TASK predicts that a neutral O vacancy (next to 1 V) in SrV2O5 in P21/m (32-atom cell) has a net spin moment of the cell of 2 μB and a largest spin moment on one atom of 2.404 μB.